compound & space group & system & method & remark & result & lab value \\
\hline
CsCl-type LaIn & Pm-3m & - & r²SCAN+rVV10 & - & magnetic moment 0.0 μB/atom & - \\
orthorhombic MgCuZn(121) slab & Imma & - & r²SCAN & - & E_surf 1.4 J/m² & - \\
Li2Ni4Si4O13 & P-1 & - & r²SCAN+U & - & E_form -2.4 eV/atom & - \\
monoclinic SnIrSe & P21/c & temperature: 300 & r²SCAN+rVV10 & - & κ_L along c at 300 K (r2SCAN-BTE) 15.46 W/mK & - \\
monoclinic Ca2Pd2In & C2/c & - & r²SCAN & - & atomic volume 23 Å³/atom & - \\
rhombohedral Bi2S3(0001) slab & R-3m & - & r²SCAN & on (0001), next to Bi and S & E_a(H2(g) dissociative adsorption, r2SCAN) 1.674 eV; energy of dissociatively adsorbed H2 with adjacent fragments, using the r²SCAN functional 1.22 eV; energy of the H2 dissociation transition state with the r2SCAN functional 1.67 eV & - \\
CaSi2O5 & P-1 & - & HSE & - & computed electronic band gap 6.9 eV & - \\
tetragonal GaCrTeO6 & P42nm & - & r²SCAN+rVV10 & - & D_calc 6.17 g/cm^3; energy relative to competing phases 1 meV per atom; crystal binding energy relative to isolated atoms 4.76 eV/atom & - \\
Zn2SnGeN4 & Pc & (230) surface & r²SCAN+rVV10 & may be polar & E_surf 2.0 J/m² & - \\
rhombohedral Ca2NCl & R-3m & - & HSE & - & computed electronic band gap 3.6 eV & - \\
trigonal ZnIn2TeS3 & P3m1 & - & r²SCAN+rVV10 & - & magnetic moment 0.0 μB/atom & - \\
orthorhombic ZrFeP & Pnma & - & r²SCAN & - & D_calc 6.77 g/cm^3; energy relative to competing phases 22 meV per atom; crystal binding energy relative to isolated atoms 5.60 eV/atom; N(E_F) 0.41 per eV per atom & - \\
Ga2TeS2 & I41md & - & HSE & - & computed lowest direct bandgap 3.17 eV; computed band gap with SOC 2.96 eV; D_calc 4.17 g/cm^3; energy relative to competing phases -22 meV per atom & - \\
aragonite-type BaCO3 & - & gap: HSE06, wavelength: 589, thickness: 500 & r²SCAN with independent particles and HSE06's gap, at long wavelengths & - & zero-frequency IPA refractive index n(0) 1.65; independent-particle birefringence Δn in the long-wavelength limit 0.145 & refractive index = 1.6 (pigment), size of the birefringence = 0.148 (witherite, single crystal, at 589 nm) \\
Cd4ZnO5 & R3m & interstitial Si & r²SCAN & may include the filling of a band, for that concentration alone, with the framework broken & Si binding energy (one added atom) 3.87 eV & - \\
orthorhombic YAlO3 & Pnma & - & PBEsol, at the ground state's structure & - & predicted Ce³⁺ 5d level position below the host CBM 0.65 eV & - \\